(100)-oriented Pd₂Ni surface in I4/mmm, 5.4 Å thin film by optB88-vdW => density of electronic states g(E) within roughly 0.2 eV on either side of the Fermi level 1.561 states/eV per atom, spin polarisation near the Fermi level -67.00 %, maximum site-projected spin moment 0.993 μ_B
(110)-oriented MoIr surface in P4/mmm, 3.9 Å thin film by LDA (VWN) (remark: doubtful) => density of electronic states g(E) within roughly 0.2 eV on either side of the Fermi level 1.033 states/eV per atom
TaWN in P4/nmm by r2SCAN+SOC => density of electronic states g(E) within roughly 0.2 eV on either side of the Fermi level 0.245 states/eV per atom
gadolinium bismuthide (GdBi) in Fm3̄m, (001) surface, 15.7 Å thin film by r2SCAN meta-GGA (remark: doubtful) => density of electronic states g(E) within roughly 0.2 eV on either side of the Fermi level 0.098 states/eV per atom, spin polarisation near the Fermi level 48.98 %
MoRu₂Al in P4/mmm by vdW-DF3-opt1 => density of electronic states g(E) within roughly 0.2 eV on either side of the Fermi level 0.590 states/eV per atom, Fermi velocity averaged over the Fermi surface 4.875 10⁵ m/s
Y₂RuCo in Fm3̄m by WC => density of electronic states g(E) within roughly 0.2 eV on either side of the Fermi level 0.568 states/eV per atom, Fermi velocity averaged over the Fermi surface 5.384 10⁵ m/s
Mo6Ag in Fmmm, (010) surface, 11.0 Å film by BEEF-vdW => density of electronic states g(E) within roughly 0.2 eV on either side of the Fermi level 0.786 states/eV per atom
HfPdCuGa in F4̄3m by HLE17 => density of electronic states g(E) within roughly 0.2 eV on either side of the Fermi level 0.346 states/eV per atom, Fermi velocity averaged over the Fermi surface 4.975 10⁵ m/s
Ni₆Zn₂C in Fm3̄m by vdW-DF2 => density of electronic states g(E) within roughly 0.2 eV on either side of the Fermi level 0.180 states/eV per atom
NdRh₂B₂C in I4/mmm by vdW-DF2 => density of electronic states g(E) within roughly 0.2 eV on either side of the Fermi level 0.977 states/eV per atom, spin polarisation near the Fermi level 69.79 %, maximum site-projected spin moment 2.886 μ_B
TaCuZn₂, (110)-cut slab, about 8 Å thick, with gold in place of the outermost copper by r2SCAN meta-GGA => density of electronic states g(E) within roughly 0.2 eV on either side of the Fermi level 0.327 states/eV per atom
CrTaC2 in P4/mmm, (110) surface, 8.6 Å film by DFT-LDA => density of electronic states g(E) within roughly 0.2 eV on either side of the Fermi level 0.870 states/eV per atom, maximum site-projected spin moment 0.000 μ_B